According to vdW-DF, AlGaNAs (Cc) (on the lattice of GaAlNP) has a computed Eg^dir of 1.250 eV.

At the r2SCAN level, GeSi₃ (Pmn2₁) shows a computed Eg^dir of 0.850 eV.

At the LDA level, HgCd₂Mg₂Te₅ (Imm2) shows a computed Eg^dir of 0.766 eV.

According to PBEsol, Mg₅SSe₄ (Immm) has a computed Eg^dir of 1.792 eV.